Relaxed structures from a DFT study of CH3C(CH)CH3 adsorbed on Al/Ru-terminated RuAl(110)

They can include metastable forms and reference structures, such as a clean host or a free molecule. Learned potentials proposed many of the starting structures, and made any amorphous part.

A slab (Al32C4H7Ru32), relaxed in rev-vdW-DF2 with the first 32 atoms held:
75
Lattice="10.3674 0 0 -3.4558 9.7744 0 0 0 25" pbc="T T F"
Ru 0.864 1.222 6
Al 3.456 1.222 6
Ru 6.048 1.222 6
Al 8.639 1.222 6
Al 0 3.665 6
Ru 2.592 3.665 6
Al 5.184 3.665 6
Ru 7.776 3.665 6
Ru -0.864 6.109 6
Al 1.728 6.109 6
Ru 4.32 6.109 6
Al 6.912 6.109 6
Al -1.728 8.553 6
Ru 0.864 8.553 6
Al 3.456 8.553 6
Ru 6.048 8.553 6
Al 0 0 8.116
Ru 2.592 0 8.116
Al 5.184 0 8.116
Ru 7.776 0 8.116
Ru -0.864 2.444 8.116
Al 1.728 2.444 8.116
Ru 4.32 2.444 8.116
Al 6.912 2.444 8.116
Al -1.728 4.887 8.116
Ru 0.864 4.887 8.116
Al 3.456 4.887 8.116
Ru 6.048 4.887 8.116
Ru -2.592 7.331 8.116
Al 0 7.331 8.116
Ru 2.592 7.331 8.116
Al 5.184 7.331 8.116
Ru 0.875 1.215 10.219
Al 3.457 1.209 10.206
Ru 6.044 1.228 10.213
Al 8.636 1.223 10.199
Al 0.011 3.666 10.214
Ru 2.603 3.659 10.21
Al 5.194 3.673 10.227
Ru 7.786 3.667 10.216
Ru -0.872 6.115 10.225
Al 1.735 6.097 10.194
Ru 4.32 6.109 10.207
Al 6.908 6.098 10.181
Ru 0.867 8.547 10.211
Ru 6.054 8.547 10.209
Al 3.46 8.557 10.214
Al -1.731 8.548 10.262
Ru 7.76 0.034 12.298
Al 10.326 0.016 12.271
Ru 4.283 2.41 12.296
Ru 9.471 2.447 12.289
Ru 0.913 4.895 12.294
Al 3.52 4.865 12.341
Ru 6.105 4.976 12.313
Al 0.029 7.326 12.281
Ru 2.587 7.302 12.29
Al 5.148 7.374 12.342
Al 1.719 9.756 12.327
Al 1.697 2.456 12.359
Al 6.86 2.488 12.354
Al -1.675 4.885 12.352
Ru 7.735 7.321 12.434
Ru 2.541 0.002 12.463
C -1.307 8.121 13.834
H -0.514 7.453 14.271
C -1.37 9.353 14.595
H 6.804 9.517 14.674
C 0.792 0.07 15.219
H 0.746 9.219 15.152
H 0.764 1.167 15.307
C -0.198 9.642 15.525
H 3.397 0.952 15.656
H -2.747 9.424 16.24
H -0.398 9.213 16.526

A slab (Al32C4H7Ru32), relaxed in rev-vdW-DF2 with the first 32 atoms held:
75
Lattice="10.3674 0 0 -3.4558 9.7744 0 0 0 25" pbc="T T F"
Ru 0.864 1.222 6
Al 3.456 1.222 6
Ru 6.048 1.222 6
Al 8.639 1.222 6
Al 0 3.665 6
Ru 2.592 3.665 6
Al 5.184 3.665 6
Ru 7.776 3.665 6
Ru -0.864 6.109 6
Al 1.728 6.109 6
Ru 4.32 6.109 6
Al 6.912 6.109 6
Al -1.728 8.553 6
Ru 0.864 8.553 6
Al 3.456 8.553 6
Ru 6.048 8.553 6
Al 0 0 8.116
Ru 2.592 0 8.116
Al 5.184 0 8.116
Ru 7.776 0 8.116
Ru -0.864 2.444 8.116
Al 1.728 2.444 8.116
Ru 4.32 2.444 8.116
Al 6.912 2.444 8.116
Al -1.728 4.887 8.116
Ru 0.864 4.887 8.116
Al 3.456 4.887 8.116
Ru 6.048 4.887 8.116
Ru -2.592 7.331 8.116
Al 0 7.331 8.116
Ru 2.592 7.331 8.116
Al 5.184 7.331 8.116
Ru 0.879 1.212 10.234
Al 3.458 1.214 10.226
Ru 6.037 1.237 10.208
Al 8.638 1.215 10.2
Al 0.003 3.663 10.22
Ru 2.609 3.659 10.235
Al 5.194 3.675 10.213
Ru 7.781 3.664 10.209
Ru -0.861 6.103 10.208
Al 1.735 6.112 10.2
Ru 4.325 6.113 10.204
Al 6.916 6.104 10.22
Al -1.731 8.54 10.216
Ru 6.046 8.546 10.201
Ru 0.848 8.553 10.21
Al 3.453 8.556 10.212
Ru 7.798 0.013 12.299
Al 6.844 2.443 12.35
Ru 9.431 2.433 12.299
Al 1.61 2.541 12.337
Al 3.472 4.897 12.33
Ru 6.046 4.896 12.306
Al 8.63 4.89 12.346
Ru 0.844 4.963 12.298
Ru 2.581 7.311 12.299
Al 5.176 7.336 12.349
Ru 7.766 7.325 12.305
Al 1.777 9.741 12.275
Al 6.917 9.752 12.311
Ru 2.596 0.032 12.44
Ru 4.279 2.407 12.392
Al -0.024 7.385 12.35
C 2.995 1.587 13.742
H 4.009 2.188 14.148
C 2.483 0.616 14.653
H 0.429 1.377 14.704
H 1.016 9.6 15.12
C 1.133 0.793 15.321
H -2.786 9.595 15.55
C 0.008 9.661 15.555
H -0.34 8.636 15.755
H 1.263 1.334 16.278
H 3.537 0.406 16.53

A slab (Al32C4H7Ru32), relaxed in rev-vdW-DF2 with the first 32 atoms held:
75
Lattice="10.3674 0 0 -3.4558 9.7744 0 0 0 25" pbc="T T F"
Ru 0.864 1.222 6
Al 3.456 1.222 6
Ru 6.048 1.222 6
Al 8.639 1.222 6
Al 0 3.665 6
Ru 2.592 3.665 6
Al 5.184 3.665 6
Ru 7.776 3.665 6
Ru -0.864 6.109 6
Al 1.728 6.109 6
Ru 4.32 6.109 6
Al 6.912 6.109 6
Al -1.728 8.553 6
Ru 0.864 8.553 6
Al 3.456 8.553 6
Ru 6.048 8.553 6
Al 0 0 8.116
Ru 2.592 0 8.116
Al 5.184 0 8.116
Ru 7.776 0 8.116
Ru -0.864 2.444 8.116
Al 1.728 2.444 8.116
Ru 4.32 2.444 8.116
Al 6.912 2.444 8.116
Al -1.728 4.887 8.116
Ru 0.864 4.887 8.116
Al 3.456 4.887 8.116
Ru 6.048 4.887 8.116
Ru -2.592 7.331 8.116
Al 0 7.331 8.116
Ru 2.592 7.331 8.116
Al 5.184 7.331 8.116
Ru 0.881 1.219 10.212
Al 3.466 1.237 10.22
Ru 6.057 1.213 10.198
Al 8.65 1.228 10.236
Al -0.012 3.64 10.163
Ru 2.578 3.684 10.224
Al 5.185 3.654 10.193
Ru 7.77 3.665 10.204
Ru -0.849 6.097 10.212
Ru 4.316 6.109 10.222
Al 6.922 6.114 10.222
Al -1.735 8.547 10.2
Al 3.447 8.537 10.22
Ru 0.872 8.553 10.228
Ru 6.045 8.562 10.195
Al 1.733 6.125 10.264
Ru 2.549 0.008 12.291
Al 5.133 0.048 12.323
Al 10.313 0.044 12.345
Al 6.988 2.405 12.336
Ru -0.799 2.538 12.309
Ru 4.376 2.474 12.302
Ru 6.036 4.835 12.295
Al 3.476 4.89 12.294
Al 8.588 4.931 12.34
Al 5.235 7.287 12.279
Ru -2.587 7.375 12.31
Al -0.035 7.362 12.268
Ru 4.285 9.722 12.291
Al 1.792 2.44 12.355
Ru 0.816 4.852 12.389
Ru 2.534 7.354 12.655
C 2.019 5.556 13.879
H 3.591 8.008 14.155
H 2.807 4.963 14.406
C 1.729 6.831 14.539
H -0.42 6.601 14.824
C 2.947 7.548 15.039
C 0.44 7.12 15.27
H 0.222 8.199 15.308
H 3.685 6.886 15.519
H 2.714 8.424 15.659
H 0.538 6.755 16.31

A slab (Al32C4H7Ru32), relaxed in rev-vdW-DF2 with the first 32 atoms held:
75
Lattice="10.3674 0 0 -3.4558 9.7744 0 0 0 25" pbc="T T F"
Ru 0.864 1.222 6
Al 3.456 1.222 6
Ru 6.048 1.222 6
Al 8.639 1.222 6
Al 0 3.665 6
Ru 2.592 3.665 6
Al 5.184 3.665 6
Ru 7.776 3.665 6
Ru -0.864 6.109 6
Al 1.728 6.109 6
Ru 4.32 6.109 6
Al 6.912 6.109 6
Al -1.728 8.553 6
Ru 0.864 8.553 6
Al 3.456 8.553 6
Ru 6.048 8.553 6
Al 0 0 8.116
Ru 2.592 0 8.116
Al 5.184 0 8.116
Ru 7.776 0 8.116
Ru -0.864 2.444 8.116
Al 1.728 2.444 8.116
Ru 4.32 2.444 8.116
Al 6.912 2.444 8.116
Al -1.728 4.887 8.116
Ru 0.864 4.887 8.116
Al 3.456 4.887 8.116
Ru 6.048 4.887 8.116
Ru -2.592 7.331 8.116
Al 0 7.331 8.116
Ru 2.592 7.331 8.116
Al 5.184 7.331 8.116
Ru 0.863 1.225 10.212
Al 3.461 1.222 10.184
Ru 6.048 1.217 10.206
Al 8.633 1.225 10.209
Al -0.005 3.669 10.209
Ru 2.591 3.663 10.204
Al 5.18 3.658 10.225
Ru 7.771 3.667 10.216
Ru -0.862 6.117 10.216
Al 1.733 6.102 10.205
Ru 4.322 6.103 10.21
Al 6.911 6.106 10.208
Ru 0.859 8.548 10.225
Al 3.464 8.55 10.209
Al -1.72 8.57 10.244
Ru 6.062 8.552 10.216
Ru 7.769 0.008 12.299
Al 10.33 0.053 12.31
Al 1.69 2.44 12.342
Ru 4.266 2.37 12.301
Ru 9.475 2.468 12.299
Al 3.48 4.84 12.34
Al -1.727 4.92 12.342
Ru 0.882 4.877 12.297
Ru 6.05 4.897 12.3
Al 0.045 7.293 12.341
Ru 2.622 7.297 12.294
Al 1.752 9.742 12.315
Al 6.868 2.452 12.351
Al 5.198 7.341 12.356
Ru -2.6 7.388 12.364
Ru -0.869 9.773 12.431
C -1.232 8.277 13.847
H -2.361 7.803 14.056
C -0.544 7.947 14.998
H 0.71 9.714 15.049
H 1.589 8.171 15.191
H -1.864 6.294 15.485
C 0.659 8.704 15.477
H -0.144 6.03 15.872
C -0.953 6.784 15.855
H 0.658 8.777 16.577
H -1.109 7.102 16.9

A slab (Al32C4H7Ru32), relaxed in rev-vdW-DF2 with the first 32 atoms held:
75
Lattice="10.3674 0 0 -3.4558 9.7744 0 0 0 25" pbc="T T F"
Ru 0.864 1.222 6
Al 3.456 1.222 6
Ru 6.048 1.222 6
Al 8.639 1.222 6
Al 0 3.665 6
Ru 2.592 3.665 6
Al 5.184 3.665 6
Ru 7.776 3.665 6
Ru -0.864 6.109 6
Al 1.728 6.109 6
Ru 4.32 6.109 6
Al 6.912 6.109 6
Al -1.728 8.553 6
Ru 0.864 8.553 6
Al 3.456 8.553 6
Ru 6.048 8.553 6
Al 0 0 8.116
Ru 2.592 0 8.116
Al 5.184 0 8.116
Ru 7.776 0 8.116
Ru -0.864 2.444 8.116
Al 1.728 2.444 8.116
Ru 4.32 2.444 8.116
Al 6.912 2.444 8.116
Al -1.728 4.887 8.116
Ru 0.864 4.887 8.116
Al 3.456 4.887 8.116
Ru 6.048 4.887 8.116
Ru -2.592 7.331 8.116
Al 0 7.331 8.116
Ru 2.592 7.331 8.116
Al 5.184 7.331 8.116
Ru 0.866 1.224 10.204
Al 3.457 1.217 10.185
Ru 6.051 1.228 10.225
Al 8.648 1.219 10.206
Al -0.005 3.668 10.209
Ru 2.589 3.665 10.212
Al 5.17 3.652 10.244
Ru 7.769 3.661 10.216
Ru -0.867 6.112 10.216
Al 1.723 6.114 10.209
Ru 4.326 6.096 10.216
Al 6.915 6.11 10.207
Al 3.461 8.546 10.209
Al -1.722 8.559 10.225
Ru 0.869 8.554 10.206
Ru 6.054 8.553 10.21
Ru 2.643 0.075 12.301
Ru -0.847 2.43 12.297
Al 6.964 2.414 12.34
Al 1.72 2.481 12.342
Ru 0.832 4.906 12.299
Al 3.394 4.904 12.31
Al 8.609 4.876 12.341
Ru 2.582 7.334 12.299
Ru 7.767 7.325 12.3
Al -3.403 9.767 12.34
Al 1.766 9.763 12.315
Ru 4.362 9.757 12.294
Ru 4.32 2.449 12.431
Ru 5.991 4.877 12.363
Al 5.179 7.314 12.356
Al -0.022 7.369 12.351
C 5.612 3.289 13.846
H 5.679 4.512 14.056
H 4.919 0.974 15.049
C 6.157 2.753 14.996
H 6.67 0.67 15.187
C 5.853 1.364 15.475
H 7.27 4.552 15.482
H 8.098 3.022 15.868
C 7.116 3.529 15.852
H 5.787 1.339 16.575
H 6.765 3.569 16.897
